Simulation summary

Formula  System  Method  Remark  ¹¹⁵In quadrupolar coupling constant C_Q [MHz]
amorphous multicomponent oxide with In, Ga and Zn cations in a mole ratio of 4:1:1  In atom (bonded to 5 O; 2.27 Å from the defect) at an O vacancy (charge +2; the missing O was bonded to 2 In and 1 Zn; nearest metals Zn at 1.9 Å, In at 1.9 Å, In at 2.3 Å, In at 3.1 Å and In at 3.2 Å)  LAK on r2SCAN geometries  such values missed their lab check, which had only other elements; a learned potential made the glass  284